DFT results

one-shot HSE06 on r2SCAN+rVV10 orbitals and geometries predicts that a free-standing (110) film of 8 cation layers cut from polar orthorhombic (Pca21) ZrO2 (polar axis c, with 5 H2O taken up on each face per 37 Å² cell) (remark: not checked against measurements; some molecules are loosely bound and turn easily; sensitive to the arrangement of H) has an ionization energy shift with respect to the bare film (referenced to the bulk band edge, average of both faces) of -0.35 eV.
one-shot HSE06 on r2SCAN+rVV10 orbitals and geometries gives a free-standing (110) film of 10 cation layers cut from rock salt (Fm-3m) MgO (2×2 cell, with 5 HF taken up on each face per 50 Å² cell) (remark: not checked against measurements; some molecules are loosely bound and turn easily; sensitive to the arrangement of H) an ionization energy shift with respect to the bare film (referenced to the bulk band edge, average of both faces) of 2.08 eV.
one-shot HSE06 on r2SCAN+rVV10 orbitals and geometries predicts that a slab model of the monoclinic Hf₀.₅Zr₀.₅O₂ (110) surface (P21/c, free-standing, 8 cation layers) (interleaved Hf and Zr planes, top and bottom surfaces each with 1 H₂O adsorbed per 38 Å² cell) (remark: not checked against measurements; sensitive to the arrangement of H) has an ionization energy shift with respect to the bare film (referenced to the bulk band edge, average of both faces) of 0.76 eV.
one-shot HSE06 on r2SCAN+rVV10 orbitals and geometries predicts that a free-standing (001) film of 6 cation layers cut from β (C2/m) Ga2O3 (indexed on a 12.2 × 3.0 × 5.8 Å cell, 2×1 cell, with 1 H2O taken up on each face per 37 Å² cell) (remark: not checked against measurements; sensitive to the arrangement of H) has an ionization energy shift with respect to the bare film (referenced to the bulk band edge, average of both faces) of -2.55 eV.
one-shot HSE06 on r2SCAN+rVV10 orbitals and geometries gives a free-standing (111) film of 5 cation layers cut from polar orthorhombic (Pca21) HfO2 (polar axis c, with 1 × (NH2⁻ added on the positive face and H⁺ added on the negative face) per 45 Å² cell) (remark: not checked against measurements; sensitive to the arrangement of H) an ionization energy shift with respect to the bare film (referenced to the bulk band edge, average of both faces) of -0.81 eV.
one-shot HSE06 on r2SCAN+rVV10 orbitals and geometries gives a suspended 4-cation-layer-thick TiO₂ membrane cut parallel to the (101) plane of anatase (I41/amd) (2×1 supercell, 1 NH₃ adsorbed on each surface per 39 Å² cell) (remark: not checked against measurements; sensitive to the arrangement of H) an ionization energy shift with respect to the bare film (referenced to the bulk band edge, average of both faces) of -1.97 eV.
one-shot HSE06 on r2SCAN+rVV10 orbitals and geometries gives a free-standing (100) film of 6 cation layers cut from body-centred tetragonal (P42/mnm) GaN (2 H₂O adsorbed per side per 35 Å², (2×1) surface unit cell, indices of the 5.5 × 5.5 × 3.2 Å bulk cell) (remark: not checked against measurements; sensitive to the arrangement of H) an ionization energy shift with respect to the bare film (referenced to the bulk band edge, average of both faces) of -1.31 eV.